First-principles data

SCAN predicts that CoRhAsBi [#156] has an average DOS within approximately ±0.2 eV of the Fermi level of 0.665 states/eV per atom and a mean Fermi speed of 4.780 10⁵ m/s.

GGA-PBEsol gives ordered Hf₀.₄Ti₀.₆N [#166] (+2.4% uniaxial strain along [0001]) an average DOS within approximately ±0.2 eV of the Fermi level of 0.381 states/eV per atom, an E(ε) − E(0) of 6.746 meV per atom and a uniaxial normal stress (compression negative) of 8.935 GPa.

AM05 predicts that PdNi [P-6m2] (+2.25% biaxial strain in the (10-10) plane) has an average DOS within approximately ±0.2 eV of the Fermi level of 1.965 states/eV per atom, a mean Fermi speed of 2.197 10⁵ m/s, a spin polarization near the Fermi level of -80.85 %, a maximum site-projected spin moment of 0.871 μB, an E(ε) − E(0) of 11.97 meV per atom and a direction-averaged in-plane stress σip (positive for tension) of 6.478 GPa.

optB88-vdW predicts that VNb₂TaC₄ [#160] (+0.5% uniaxial strain along [0001]) has an average DOS within approximately ±0.2 eV of the Fermi level of 0.407 states/eV per atom.

GGA-PBEsol gives TaVMoSi₆ [#3] (+2.4% biaxial strain in the (001) plane, other dimensions held) an average DOS within approximately ±0.2 eV of the Fermi level of 0.450 states/eV per atom.

GGA-PBE predicts that LiAg₇ [#225] (+4.5% shear strain between [001] and [110]) (remark: doubtful: the k-mesh, or the interpolation on it, may be too coarse) has an average DOS within approximately ±0.2 eV of the Fermi level of 0.283 states/eV per atom.

GGA-PBEsol predicts that NiCuMg [#156] (on the lattice of NiCuIn) has an average DOS within approximately ±0.2 eV of the Fermi level of 0.617 states/eV per atom.

GGA-PBE predicts that SrBeTiPb₂ [#129] (+1.5% biaxial strain in the (001) plane) (remark: doubtful) has an average DOS within approximately ±0.2 eV of the Fermi level of 0.691 states/eV per atom, a maximum site-projected spin moment of 1.043 μB and a direction-averaged in-plane stress σip (positive for tension) of 0.787 GPa.

GGA-PBEsol predicts that Cr₂AlNbTe₆ [#146] has an average DOS within approximately ±0.2 eV of the Fermi level of 0.451 states/eV per atom, a spin polarization near the Fermi level of -20.48 % and a maximum site-projected spin moment of 2.490 μB.

GGA-PBEsol gives Ru₅Ni [#187] (on the lattice of Ru5Rh) an average DOS within approximately ±0.2 eV of the Fermi level of 1.016 states/eV per atom.

PBE+SOC predicts that AlB2-type HfB2 [P6/mmm] has an average DOS within approximately ±0.2 eV of the Fermi level of 0.099 states/eV per atom.

LDA predicts that Pt₂TlZn [#123] (on the lattice of Pt2CdZn) has an average DOS within approximately ±0.2 eV of the Fermi level of 0.383 states/eV per atom and a mean Fermi speed of 6.039 10⁵ m/s.

LDA gives CuSn₃O₄ [#99] an average DOS within approximately ±0.2 eV of the Fermi level of 0.218 states/eV per atom.

r²SCAN predicts that AsBNP [#156] has an average DOS within approximately ±0.2 eV of the Fermi level of 0.248 states/eV per atom and a mean Fermi speed of 4.395 10⁵ m/s.

AM05 gives hexagonal diamond Sn [P63/mmc] (remark: doubtful) an average DOS within approximately ±0.2 eV of the Fermi level of 0.033 states/eV per atom.

revPBE predicts that Cd [#139] has an average DOS within approximately ±0.2 eV of the Fermi level of 0.311 states/eV per atom, a mean Fermi speed of 14.03 10⁵ m/s, an elastic constant C11 of 42.25 GPa, an elastic constant C12 of 53.00 GPa, an elastic constant C13 of 34.65 GPa and an elastic constant C33 of 98.15 GPa.

GGA-PBEsol gives Fe₅Co₂PtNi₂ [#123] (at 6 GPa) an average DOS within approximately ±0.2 eV of the Fermi level of 1.119 states/eV per atom, a spin polarization near the Fermi level of -72.22 % and a maximum site-projected spin moment of 2.881 μB.

GGA-PBEsol predicts that ordered Mo₀.₈₇₅W₀.₁₂₅ [#229] (-3% uniaxial strain along [001], other dimensions held) (remark: doubtful) has an average DOS within approximately ±0.2 eV of the Fermi level of 0.555 states/eV per atom.

r²SCAN predicts that LaCu₃Pt₂ [#191] (+1.6% uniaxial strain along [1-100]) has an average DOS within approximately ±0.2 eV of the Fermi level of 0.280 states/eV per atom, an E(ε) − E(0) of 1.695 meV per atom and a uniaxial normal stress (compression negative) of 2.036 GPa.

GGA-PBEsol gives Bi₂Se [#141] (+1.5% uniaxial strain along [001]) (remark: doubtful) an average DOS within approximately ±0.2 eV of the Fermi level of 0.423 states/eV per atom.

revPBE gives a sheet of NbMoSe4 (+0.75% biaxial strain in its plane) an average DOS within approximately ±0.2 eV of the Fermi level of 0.599 states/eV per atom.

LDA gives SnSiNSb [#156] (at 4 GPa) an average DOS within approximately ±0.2 eV of the Fermi level of 0.177 states/eV per atom and a mean Fermi speed of 5.332 10⁵ m/s.

GGA-PBEsol predicts that CuIn₂Te₄ [#82] (+1% biaxial strain in the (100) plane) has an average DOS within approximately ±0.2 eV of the Fermi level of 0.518 states/eV per atom, an E(ε) − E(0) of 0.509 meV per atom and a direction-averaged in-plane stress σip (positive for tension) of 0.340 GPa.

AM05 gives PdHgPb₄ [#97] (-2% uniaxial strain along [001]) an average DOS within approximately ±0.2 eV of the Fermi level of 0.401 states/eV per atom, an E(ε) − E(0) of 1.815 meV per atom and a uniaxial normal stress (compression negative) of -1.173 GPa.

PW91 predicts that RuCoNiSi6 [P3m1] has an average DOS within approximately ±0.2 eV of the Fermi level of 0.374 states/eV per atom.

LDA predicts that GaB₂N₂As [#156] (at 7.5 GPa) has an average DOS within approximately ±0.2 eV of the Fermi level of 0.045 states/eV per atom.

rSCAN predicts that Sn₂HgSeTe₂ [#164] (-1.5% biaxial strain in the (0001) plane) has an average DOS within approximately ±0.2 eV of the Fermi level of 0.354 states/eV per atom.

GGA-PBEsol gives a sheet of Hf2ZrTaSe8 (+1% uniaxial strain in its plane, at right angles to a shortest lattice vector, other dimensions held) an average DOS within approximately ±0.2 eV of the Fermi level of 0.314 states/eV per atom, an E(ε) − E(0) of 0.873 meV per atom and an in-plane uniaxial stress (+ tensile, − compressive) of 0.720 N/m.

GGA-PBEsol predicts that CoSi [#194] has an average DOS within approximately ±0.2 eV of the Fermi level of 0.848 states/eV per atom and a relative total energy (P213 phase taken as zero) of 782.8 meV per atom.

GGA-PBEsol predicts that TiWC [#156] (at 2.5 GPa) has an average DOS within approximately ±0.2 eV of the Fermi level of 0.341 states/eV per atom and a mean Fermi speed of 2.209 10⁵ m/s.

GGA-PBEsol gives RuNiGe₄ [#166] an average DOS within approximately ±0.2 eV of the Fermi level of 0.483 states/eV per atom.

GGA-PBE predicts that Hf2TiSe6 [Immm] has an average DOS within approximately ±0.2 eV of the Fermi level of 0.541 states/eV per atom, a spin polarization near the Fermi level of 63.07 % and a maximum site-projected spin moment of 0.571 μB.